K$_7$Pd$_6$Se$_{12}$I in R3m; r2SCAN meta-GGA; shear modulus: 12 GPa; Young's modulus: 31 GPa
GaGeAsS in P$\bar{6}$m2; vdW-DF3-opt2; energy of formation: -0.3 eV per atom
Pt3Cu2Al2 in I4/mmm; DFT (PBEsol); energy of formation: -0.6 eV per atom
LuOF in F-43m; DD-r²SCANH with spin-orbit coupling; excess of the least direct gap over the band gap by DD-r2SCANH: 0.24 eV
CaV2O4 in I41/a; r²SCAN+U; bulk modulus: 105 GPa
Na2N in Immm; rev-vdW-DF2; energy of formation: 0.0 eV per atom
NaV$_2$Co$_2$Sb$_3$ in P3m1; HSE06 hybrid DFT; calculated least direct gap: 0.45 eV
HfTa$_2$N$_2$ in R$\bar{3}$m; r2SCAN meta-GGA; volume: 13 Å³ per atom
monoclinic copper(II) oxide; r²SCAN+U; free path beyond which half of the heat is carried at 300 K by the Boltzmann equation in r2SCAN+U: 70.0 nm; share of the heat-carrying phonons' scattering that is by four-phonon collisions at 300 K by the Boltzmann equation in r2SCAN+U: 7.5 %
HfBi in P2$_1$3; r2SCAN meta-GGA; shear modulus: 44 GPa; Young's modulus: 115 GPa
BaThP$_2$ in R$\bar{3}$m; HSE06 hybrid DFT; calculated band gap: 0.8 eV
zinc-blende GaAs in F-43m, wavelength: 850, thickness: 600, diameter: 5, bias: 1.2, gap: HSE06, bands: hse06; HSE06, with r²SCAN's spin-orbit correction; calculated band gap in the photodiode: 1.25 eV
Zn$_7$BeTe$_8$ in F$\bar{4}$3m; r²SCAN+rVV10; shear modulus: 27 GPa; Young's modulus: 68 GPa
BaLa$_2$MnS$_5$ in I4/mcm, wavelength: 193; HSE06 hybrid DFT; refractive index at 193 nm on HSE06's bands: 2.33; birefringence at 193 nm on HSE06's bands: 0.328
GeSiB$_6$ in Imma, (010)-oriented surface; r2SCAN meta-GGA (remark: may be polar); surface energy: 1.9 J/m²
zirconium(IV) nitride (Zr$_3$N$_4$) in Cmmm; r2SCAN meta-GGA; energy of formation: -1.6 eV per atom